{"formula": "α-Al2O3", "sg": "R-3c", "case": "hafnium-hydrogen pair (Hf_Al–H_i), total spin moment of 0 μB in the 0 charge state and 1 μB in the -1 charge state", "xc": "HISS", "offset ΔQ of the potential energy curve minima for charge states 0 and -1 [amu^½ Å]": 1.06, "maximum atomic displacement between charge states 0 and -1 [Å]": 0.09}
{"formula": "one helium atom introduced into the amorphous Ti35Si22N43 structure", "case": "in one cell, at the highest saddle of the easiest endless path, with nearby atoms Ti 1.93, Ti 2.21, N 2.25 Å away", "xc": "r2SCAN", "remark": "a learned potential made the glass", "Bader charge Q_B of helium [e]": -0.12, "approximate partial molar volume of helium (per atom) [Å^3]": 6.0, "max. displacement u_max of the host atoms (reached by Si) [Å]": 0.74}